DFT results

monoclinic hafnium oxide, Y substitutional on Hf paired with H in an interstitial position, charge -1, spin 1/2, about C1 symmetry, nucleus: Hf with 7 O at 2.07 to 2.25 Å, 3.19 Å from the atom with the most spin / r2SCAN on HSE06 geometries (remark: hardly checked against measurements for such a metal; this charge is never the stable one; the orbital term is left out, and may be large; the isotropic part lacks core polarization) / ¹⁷⁷Hf isotropic hyperfine parameter a_iso -25.1 MHz / ¹⁷⁷Hf dipolar HFC A_dip (A∥ = A_iso + 2A_dip) 5.14 MHz
Y_1 on Ru(10-10) / r2SCAN+rVV10 (remark: this method missed its lab check on barriers; the slab's magnetism may be an artefact) / minimum activation energy for surface diffusion by hopping 0.074 eV
α-cristobalite SiO2(101) with 4.9 single silanols per nm², band of the O-H stretch of hydrogen-bonded OH bonded to Si (the lower in wavenumber of 2 such; one mode per cell) at the reacting site after the step O-H* + SiMe3(NEt2) → O-SiMe2(NEt2)* + CH4, 1.6 nm² cell / rev-vdW-DF2 (remark: the product may have lower forms) / average interatomic distance in the bonds that stretch 1.048 Å
3C-silicon carbide in F-43m, #216, Al substitutional on Si paired with a vacancy on the C sublattice, 3C polytype, charge 0, spin 1/2, about Cs symmetry, nucleus: Si with 3 C at 1.87 to 1.90 Å, with the most spin / r2SCAN on HSE06 geometries / integrated spin magnetization in the atom's Voronoi volume 0.350 electrons
acetylacetone (enol) adsorbed on hydroxylated α-Al2O3(1-102), with 4.1 terminal OH and 4.1 bridging OH per nm², molecular adsorbate, areal density 0.82 nm⁻² / RPBE-D3//r2SCAN+rVV10 (remark: not checked against measurements; at best metastable, as a reacted form is lower in r2SCAN+rVV10) / energy of adsorption, negative when adsorption is favorable -1.46 eV
mono-Cl-terminated Si(100)-(2×1) (one Cl bonded to each dimer atom), etch step (*Ge)2(*SiCl)SiCl + Cl(g) → (*Ge)(*SiCl)SiCl2 + *Ge• (Cl• breaking the Si-Ge back bond, from the Si side; Ge in place of two of the site's Si neighbours), A = 1.18 nm² per surface cell / r2SCAN+rVV10 (remark: the saddle covers only part of the step; the saddle may be that of another motion) / Si-Cl separation at the saddle point (bond formed in the reaction) 3.68 Å / Si-Ge separation at the saddle point (bond broken in the reaction) 2.40 Å / lower bound on the imaginary frequency of the transition state 35 1/cm
zinc-blende gallium arsenide, Pt in an interstitial position, charge +1, spin 1/2, about C1 symmetry, nucleus: As with 4 Ga at 2.46 to 2.54 Å and 1 Pt at 2.62 Å, 4.28 Å from the atom with the most spin / HSE06 (remark: the isotropic part lacks core polarization; in a test radical the isotropic part was over 25% off the all-electron value) / ⁷⁵As principal hyperfine coupling constant of smallest magnitude -15.0 MHz / arsenic-75 hyperfine tensor eigenvalue with the middle absolute value -20.1 MHz / largest-magnitude principal value of the ⁷⁵As hyperfine tensor 35.3 MHz
substitutional cerium at the Hf site in the 180° polarization domain wall lying on (010) in Pca2_1 Hf0.5Zr0.5O2, no reversal of the tetragonal pattern, no shift between polar layers, [001]-ordered alternating cation planes, defect charge 0 e, site (0, 0, 0) in the nonpolar parent cell, areal defect density on the wall 1/(53 Å²) / r2SCAN+rVV10 / shortest bond distance around Ce at the energetically preferred domain-wall site 2.19 Å / QB(Ce), lowest-energy site at the wall 2.42 e / shortest bond length of Ce in the energetically favored domain 2.13 Å / net Bader charge of Ce in the lower-energy domain 2.41 e
surface reaction SiH(CH3)3_ads → Si(CH3)3_ads + H_ads on Mo(110) with 5.3 × 10¹⁴ cm⁻² of preadsorbed Br, lateral cell area: 1.12 nm² / RPBE//rev-vdW-DF2 (remark: the layer rearranges into a higher form than its reference, and a lower one may exist; any barrier to entering the layer is left out) / ETS relative to the gas-phase reactant 1.19 eV
decomposition of Si3H8* to SiH3SiHSiH3* + H* over silicon-terminated NbSi2(10-12) with preadsorbed bromine (6.5 atoms/nm²), lateral cell area: 1.53 nm² / harmonic transition-state theory on RPBE//rev-vdW-DF2 (remark: the surface itself rearranges; the layer rearranges into a higher form than its reference, and a lower one may exist; an adsorbed state may be short-lived; the barrier may be far too high, as the top wasn't joined to the reactant; getting through the layer probably has a higher barrier; no saddle, as the path falls straight to the products) / log10 of the reverse rate coefficient in s⁻¹ per surface site at 300 °C, for unit coverages of the reacting species 3.5
the reaction CHC(O)O* → CC(O)O* + H* on Ir(100) / RPBE//rev-vdW-DF2 / Ea from the adsorbed reactant 1.08 eV
beta-silicon nitride, Ge substitutional on Si paired with a P substitutional on Si, μ_tot(q = -2) = 1 μB, μ_tot(q = -3) = 0 μB / HISS (remark: it has rearranged away from the named sites; one charge is never the lowest (negative U); the pair isn't bound at some charges; such values missed their lab check) / Franck–Condon relaxation energy in charge state -2 after a vertical transition from charge state -3 1.46 eV / Huang–Rhys factor S for relaxation in charge state -2 from the geometry of charge state -3 29 / effective harmonic phonon energy of the q = -2 potential energy curve in the -2/-3 configuration coordinate diagram 46 meV / Franck–Condon relaxation energy in charge state -3 after a vertical transition from charge state -2 1.33 eV / Huang–Rhys factor S for relaxation in charge state -3 from the geometry of charge state -2 23 / effective harmonic phonon energy of the q = -3 potential energy curve in the -2/-3 configuration coordinate diagram 54 meV